* Br2 F2 Ti1 in Cmmm, No. 65, -2% (010) biaxial strain: LDA calculated smallest direct gap 0.324 eV
* hexagonal-diamond germanium: HSE06 calculated smallest direct gap 0.395 eV